Calculated properties

Task: estimate the r2SCAN+rVV10 result for the reaction N-H* + N-Ta(NMe2)4* → (N)2Ta(NMe2)3* + HNMe2 (later ligand exchange; following N-H* + Ta(NMe2)5 → N-Ta(NMe2)4* + HNMe2; the grafted Ta is bonded to one NH of the surface) on β-Si3N4(0001) with NH2 at 6.0 × 10¹⁴ cm⁻² and NH at 6.0 × 10¹⁴ cm⁻² (calculated in a cell of 1.50 square nanometers) (remark: may be largely strain).
Answer: newly formed Ta–N bond distance in the final state 2.11 Å